When a hcp silver(0001) slab (t_film = 11.8 Å) is calculated with DFT-PBEsol, the density of states within about 0.2 eV of the Fermi level is 0.295 states/eV per atom.